Calculated properties

formula & case & theory & remark & result \\
\hline
oxygen vacancy with an added hydrogen atom near the interface of orthorhombic Hf$_{0.5}$Zr$_{0.5}$O$_{2}$(100) deposited on amorphous SiO$_{2}$ & d = 3.0 Å from interface 1, in the o-Hf$_{0.5}$Zr$_{0.5}$O$_{2}$ region & r²SCAN & one site in one model; includes a wider rearrangement of the stack; the same calculation in HSE06 missed its lab check & ε(0/-1) − E$_{VBM}$ (orthorhombic Hf$_{0.5}$Zr$_{0.5}$O$_{2}$) 4.30 eV \\
an O vacancy with added 2 H near the interface of orthorhombic Hf0.5Zr0.5O2(100) on amorphous Al2O3 & 0.0 Å into the amorphous Al2O3 from interface 1 & TASK & one site in one model; the passivant doesn't stay bonded at the defect; a nearby site is lower; a lower state of another sort isn't counted; its depth differs with its charge; the same calculation in HSE06 missed its lab check & ε(+4/+2) − E$_{VBM}$ (orthorhombic Hf$_{0.5}$Zr$_{0.5}$O$_{2}$) 1.98 eV \\